Cs₂Sc₂HfTe₆ [C2/m, No. 12] | r2SCAN+rVV10 | mean Bader effective charge QB of Cs 0.78 e | mean Bader effective charge QB of Sc 1.70 e | mean Bader effective charge QB of Hf 1.90 e | mean Bader effective charge QB of Te -1.14 e
YCo₂Zn₁₀ [Fmmm, No. 69] | r2SCAN | theoretical band gap 0.00 eV
Mg₈Au₂In₃ [Cmmm, No. 65] | r2SCAN | color coordinate L* 87 | a* coordinate in CIELAB color space 4 | colour coordinate b* 3 | chroma (C*ab) 5
NiP₂O₇ [C2, No. 5] | r2SCAN+U | formation enthalpy -1.77 eV/atom
TlAgSn₂Cl₆ [P1, No. 1] | r2SCAN+rVV10 | conduction-band density-of-states effective mass 1.4 m_0 | effective conduction band density of states (300 K) 4.3e+19 per cm³ | energy separation to the next conduction band 0.36 eV | hole effective mass mp* 1.7 m_0 | hole DOS effective mass 1.9 m_0 | valence band effective density of states Nv at 300 K 6.5e+19 per cm³
Cs₈OCl₃F₃ [R3̄m, No. 166] | r2SCAN+rVV10 | E_hull 38 meV atom⁻¹ | cohesion energy 3.36 eV/atom | ρ 3.99 g/cm³
V₆RhAs [Pm3̄, No. 200] | r2SCAN | density of states at the Fermi energy 1.27 per eV per atom
Ba₂In₅P₅ [Pnma, No. 62] | r2SCAN+rVV10 | barium 5p occupation number per atom 6.0 | normalized first moment of the occupied Ba 5p projected density of states about the VBM -13.95 eV | indium 5s occupation number per atom 1.1 | normalized first moment of the occupied In 5s projected density of states about the VBM -6.15 eV | indium 5p occupation number per atom 1.8 | phosphorus 3p occupation number per atom 4.1